Computed values

Formula, System, Method, Remark, Result
"w-AlN:Sc with Sc at 41.7% of cation sites, located in every other (0001) cation plane", "Al28Sc20N48 periodic cell, no epitaxial constraint, relaxed lattice, free of domain walls", HSE06, -, "piezoelectric charge coefficient (d33) 17.6 pm/V; piezoelectric charge coefficient (d31) -6.8 pm/V; piezoelectric charge coefficient (d15) -3.4 pm/V; thin-film piezoelectric coefficient d33,f along c, substrate-clamped 9.22 pm/V"
"Pca2_1 ZrO2:(Y,Ga) with 6.25% Y and 6.25% Ga on the cation sublattice and 3.12% charge-compensating V_O on the O sublattice", "fully relaxed, one Zr28Y2Ga2O62 special quasirandom structure (SQS), single-domain, x_1 along the long axis and x_3 along P, with P referenced to fluorite", r2SCAN, not checked against measurements; the polar phase is strongly distorted; functionals disagree widely, "piezoelectric charge coefficient (d33) -4.4 pm/V; thin-film piezoelectric coefficient d33,f along c, substrate-clamped -5.01 pm/V"
"Pca21-phase Hf0.5Zr0.5O2 with yttrium on 6.25% of its cation sites, 1.56% of its O sites vacant to compensate and a further 1.56% vacant without compensation", "fully relaxed, one Hf15Zr15Y2O62 special quasirandom structure (SQS), single-domain, x_1 along the long axis and x_3 along P, with P referenced to fluorite", r2SCAN+rVV10, not checked against measurements, "piezoelectric charge coefficient (d33) -3.0 pm/V; piezoelectric charge coefficient (d31) -1.6 pm/V; piezoelectric charge coefficient (d32) -2.6 pm/V; piezoelectric charge coefficient (d15) -2.6 pm/V; piezoelectric charge coefficient (d24) 6.9 pm/V; thin-film piezoelectric coefficient d33,f along c, substrate-clamped -4.32 pm/V"
w-AlN:B with B at 20.8% of cation sites, "single-domain, fully relaxed Al38B10N48 supercell, one special quasi-random structure", r2SCAN+rVV10, this method missed its lab check, "piezoelectric charge coefficient (d33) 3.1 pm/V; piezoelectric charge coefficient (d31) -1.3 pm/V; piezoelectric charge coefficient (d15) -0.9 pm/V; thin-film piezoelectric coefficient d33,f along c, substrate-clamped 2.37 pm/V"
polar orthorhombic (Pca21) Hf0.5Zr0.5O2 with Ca on 3.12% of the cation sites and compensating vacancies on 1.56% of the O sites, "stress-free, one quasi-random Zr16Hf15CaO63 cell, single domain, axis 1 the long one and 3 along the polarization as counted from fluorite", LDA, not checked against measurements, "piezoelectric charge coefficient (d33) -2.8 pm/V; piezoelectric charge coefficient (d31) -0.1 pm/V; piezoelectric charge coefficient (d32) -2.9 pm/V; piezoelectric charge coefficient (d15) -1.3 pm/V; piezoelectric charge coefficient (d24) 8.3 pm/V; thin-film piezoelectric coefficient d33,f along c, substrate-clamped -3.85 pm/V"
w-Al0.75Sc0.25N:La with La at 2.08% of cation sites, "single-domain, fully relaxed Al35Sc12LaN48 supercell, one special quasi-random structure", r2SCAN, the same calculation in r2SCAN+rVV10 missed its lab check, "piezoelectric charge coefficient (d33) 13.7 pm/V; piezoelectric charge coefficient (d31) -5.2 pm/V; piezoelectric charge coefficient (d15) -3.3 pm/V; thin-film piezoelectric coefficient d33,f along c, substrate-clamped 8.55 pm/V"
wz-AlN alloyed with As at an anion fraction of 8.33%, "Al48N44As4 periodic cell, no epitaxial constraint, relaxed lattice, free of domain walls", LDA, the same calculation in r2SCAN+rVV10 missed its lab check, "piezoelectric charge coefficient (d33) 5.4 pm/V; piezoelectric charge coefficient (d31) -2.1 pm/V; piezoelectric charge coefficient (d15) -3.3 pm/V; thin-film piezoelectric coefficient d33,f along c, substrate-clamped 4.25 pm/V"
wurtzite Zn0.67Mg0.33O with 4.17% uncompensated vacancies on the oxygen sublattice, "single-domain, fully relaxed Zn32Mg16O46 supercell, one special quasi-random structure", HSE06, the same calculation in r2SCAN+rVV10 missed its lab check, "piezoelectric charge coefficient (d33) 12.1 pm/V; piezoelectric charge coefficient (d31) -5.2 pm/V; piezoelectric charge coefficient (d15) -7.2 pm/V; thin-film piezoelectric coefficient d33,f along c, substrate-clamped 6.88 pm/V"
w-Al0.83Sc0.17N:In with In at 4.17% of cation sites, "single-domain, fully relaxed Al38Sc8In2N48 supercell, one special quasi-random structure", r2SCAN, the same calculation in r2SCAN+rVV10 missed its lab check, "piezoelectric charge coefficient (d33) 9.2 pm/V; piezoelectric charge coefficient (d31) -3.6 pm/V; piezoelectric charge coefficient (d15) -2.8 pm/V; thin-film piezoelectric coefficient d33,f along c, substrate-clamped 6.15 pm/V"
wurtzite GaN with Zn on 25% of the cation sites and Ti on 25% of the cation sites, "stress-free, one quasi-random Ga24Zn12Ti12N48 cell, single domain", HSE06, the same calculation in r2SCAN+rVV10 missed its lab check, "piezoelectric charge coefficient (d33) 5.0 pm/V; piezoelectric charge coefficient (d31) -2.1 pm/V; piezoelectric charge coefficient (d15) -2.1 pm/V; thin-film piezoelectric coefficient d33,f along c, substrate-clamped 3.29 pm/V"
w-AlN:Dy with Dy at 16.7% of cation sites, "single-domain, fully relaxed Al40Dy8N48 supercell, one special quasi-random structure", r2SCAN, the same calculation in r2SCAN+rVV10 missed its lab check, "piezoelectric charge coefficient (d33) 8.4 pm/V; piezoelectric charge coefficient (d31) -3.6 pm/V; piezoelectric charge coefficient (d15) -3.8 pm/V; thin-film piezoelectric coefficient d33,f along c, substrate-clamped 5.56 pm/V"
"AlN (wurtzite), B content 16.7% of all cation sites, adjacent basal planes filled in turn by B", "Al40B8N48 periodic cell, no epitaxial constraint, relaxed lattice, free of domain walls", r2SCAN, the same calculation in r2SCAN+rVV10 missed its lab check, "piezoelectric charge coefficient (d33) 5.0 pm/V; piezoelectric charge coefficient (d31) -1.9 pm/V; piezoelectric charge coefficient (d15) -2.5 pm/V; thin-film piezoelectric coefficient d33,f along c, substrate-clamped 3.91 pm/V"